Calculated properties

When the etch step (*Si)SiF3 + H2O2(g) → *Si(OH) + SiF3(OH)(g) (H2O2 breaking the last Si-Si back bond; once the site has reacted with 2 HF) on Si(100) 2×1 with both atoms of every dimer bearing one H (1.18 nm² surface cell) is calculated with r²SCAN+rVV10 (remark: not checked against measurements), the adsorption energy E_ads prior to reaction, with negative values for exothermic adsorption is -0.36 eV and the energy of reaction between the separated reactants and the separated products is -5.19 eV. We ran RPBE//r²SCAN+rVV10 on the etch step (*O)SiCl3 + HF(g) → *OH + SiCl3F(g) (HF breaking the last Si-O back bond; once the site has reacted with 2 HCl) on OH-terminated amorphous SiO2 (4.1 OH nm⁻²) (attack on the 1.61 Å bond of the Si with pre-reaction bonds to O (1.61 Å) and Cl (2.01, 2.03, 2.04 Å), in a cell of 1.45 nm²) (remark: not checked against measurements; one patch of a glass that a learned potential made; one site of one small amorphous model; the surface is metastable, as it has a lower form) and found that its adsorption energy ΔE_ads of the unreacted species (more negative = more strongly bound) is -0.30 eV, its net energy change from isolated reactants to isolated products is -0.52 eV, its energy of the separated products relative to the separated reactants for the best site found is -0.60 eV and its reaction energy before product desorption (relative to isolated reactants) is -0.36 eV.